We ran r²SCAN with spin–orbit coupling on n-type carriers in ZnBiF$_{5}$ (C2/c) and found that its Seebeck coefficient (1e+18 cm⁻³ doping, 900 K) is -715 μV/K, its Seebeck coefficient (1e+19 cm⁻³ doping, 900 K) is -517 μV/K, its Seebeck coefficient (1e+20 cm⁻³ doping, 900 K) is -320 μV/K and its Seebeck coefficient (1e+21 cm⁻³ doping, 900 K) is -131 μV/K.